Computed values

* intermetallic Cu3Ag4AuAl (Cm, #8): r²SCAN volume 15 Å³/atom
* scandium palladium silicide Sc6PdSi2 (P-62m, #189), (10-10)-oriented surface, slab thickness = 6.3 Å: r²SCAN work function 3.0 eV
* intermetallic La2CuGa4Al3 (C222, #21): r²SCAN density of states within about 0.4 eV of the Fermi level 0.277 states/eV per atom
* intermetallic TiAgZnIn(110) (P4mm, #99), slab thickness = 4.2 Å: HSE06 work function 4.2 eV
* intermetallic TaCo4Al5 (P4/mmm, #123): HSE06 calculated band gap 0.0 eV
* strontium calcium tin telluride Sr2CaSnTe4 (P2/m, #10), neutral V_Sr center (site 1 of 2), 32-atom supercell, referenced to the pure elements: vdW-DF2 formation energy 4.7 eV
* titanium zinc oxide Ti2ZnO (P21/m, #11): SOGGA density of states within about 0.4 eV of the Fermi level 0.693 states/eV per atom
* SnGeBi4Te8 (Cm, #8): HSE06@PBE calculated band gap 0.3 eV
* intermetallic FePd3Au (C2/c, #15), neutral V_Pd center (next to 3 Au, 2 Fe and 7 Pd), periodic cell with 30 atoms: PBEsol density of states within about 0.4 eV of the Fermi level 0.812 states/eV per atom, spin polarisation near the Fermi level -43.74 %, net spin moment of the cell 23.19 μB, largest spin moment on one atom 3.287 μB
* Te (tellurium) (P3121, #152), Ca_Te center, 5.56% Ca doping: r²SCAN lattice constant a 4.546 Å, lattice constant c 5.911 Å, mean distance from the doped site to its 2 nearest neighbours 3.130 Å, change in volume per atom -2.441 %
* fluorite-type AuIn2(311), slab thickness = 5.9 Å: PBEsol density of states within about 0.2 eV of the Fermi level 0.563 states/eV per atom
* intermetallic Zr4Mn (I4/m, #87): MACE-MPA-0 (machine-learned potential) formation energy 0.0 eV/atom
* MgNi2O4 (C2/m), Ge substituting for Ni (site 1 of 3), 1 in 8: r²SCAN spin polarisation near the Fermi level 94.88 %, net spin moment of the cell 8 μB, largest spin moment on one atom 1.613 μB
* yttrium copper selenide YCuSe2 (P3m1, #156), (11-20)-oriented surface, slab thickness = 6.1 Å: N12-SX ionization energy 5.0 eV
* Au7Zn2Ga2 (Imm2): HSE06 (remark: doubtful: it includes the strain energy of another functional's geometry) formation energy -0.1 eV/atom
* TiSiC2(100) (P-4m2, #115), slab thickness = 4.8 Å: HSE12s calculated band gap 0.0 eV
* intermetallic Mn3CuAl4 (P4/mmm, #123), neutral V_Al center (next to 4 Al, 4 Cu and 4 Mn), 32-atom supercell, referenced to the pure elements: PBEsol formation energy 2.1 eV
* KLaHf2O6 (C2/m): PBEsol volume 18 Å³/atom
* VPt3S2Se6, Rh_Pt center (site 3 of 3) in a sheet, 11.1% Rh doping: PBEsol ionization energy 5.1 eV
* CdZn6Se3Te4 (R3m, #160), neutral V_Te center (site 4 of 4), 42-atom supercell, referenced to the pure elements: PBEsol (remark: doubtful: it relaxed to a cell whose proportions differ from the given one's by over 8%) formation energy 3.0 eV
* intermetallic SrCa2Al(110) (P4mm, #99), slab thickness = 10.9 Å: r2SCAN+rVV10 density of states within about 0.2 eV of the Fermi level 0.839 states/eV per atom
* hafnium silver germanide HfAgGe2 (P4/nmm, #129), (100)-oriented surface, slab thickness = 9.6 Å: rev-vdW-DF2 density of states within about 0.2 eV of the Fermi level 0.598 states/eV per atom
* ordered Ba0.2Sr0.8O (C2/m, #12): MACE-MPA-0 (machine-learned potential) (remark: without LO-TO splitting) highest zone-center phonon frequency 379 cm-1
* titanium vanadium carbide TiV2C2 (R-3m, #166), (11-20)-oriented surface, slab thickness = 10.3 Å: HSE03 work function 3.3 eV